DFT results

[RPBE//r2SCAN+rVV10] Si(111) with one F on each top Si atom, etch step (*Si)3Si• + CF4(g) → (*Si)3SiF + CF3(g) (the dangling bond taking F from CF4), 1.15 nm² slab cell (remark: not checked against measurements): adsorption energy before reaction (negative if bound) = 0.13 eV, reaction energy (from the separated reactants to the separated products) = -0.18 eV, reaction energy (from the separated reactants to the adsorbed products, before desorption) = -0.03 eV, desorption energy of the gaseous product = -0.15 eV
[r2SCAN+rVV10] amorphous SiO2 with 4.1 OH per nm², etch step (*O)2SiF2 + Cl2(g) → (*O)SiClF2 + *OCl (Cl2 breaking the Si-O back bond; once the site has reacted with 1 HF), at the Si that starts bonded to F at 1.57, F at 1.58, O at 1.61 and O at 1.61 Å, whose 1.61 Å bond breaks, 1.45 nm² cell (remark: not checked against measurements; one patch of a glass that a learned potential made; one site of one small amorphous model; the surface is metastable, as it has a lower form): adsorption energy before reaction (negative if bound) = -0.36 eV, reaction energy (from the separated reactants to the product) = 0.95 eV, reaction energy (from the separated reactants to the product, at the best site found) = 0.69 eV